Calculated properties

compound	space group	system	functional	result
monoclinic Na2NiSnO4	P2/c, no. 13	neutral tin vacancy, Sn-rich limit	r2SCAN+U	formation energy E_f 9.1 eV
monoclinic CeNb2C3	C2/m, no. 12	-	r²SCAN	average volume per atom 13 A^3/atom